First-principles data

Q: What does LDA give for the (100) surface plane of Sc3AsTe [P2_1/m] (19.2 Å film) (remark: doubtful: it includes the strain energy of another functional's geometry)?
A: The E_surf is 1.15 J m⁻².

Q: What does rVV10 give for cerium on the hafnium site (Ce_{Hf}) in HfSe3 [P2_1/m] (1 in 8) (remark: doubtful: the average over energy may be far from the value at the Fermi level itself, and can even change the other way)?
A: The D(E) averaged from about 0.4 eV below to about 0.4 eV above EF is 0.223 states/eV per atom.